formula	space group	method	result
LaCoIn6	P4/mmm	HSE03	lowest optical phonon at the zone centre (negative if imaginary) 18.15 cm⁻¹
tetragonal Cd7 S1 Te6	I-4m2	Stillinger-Weber (force field)	bulk modulus 45 GPa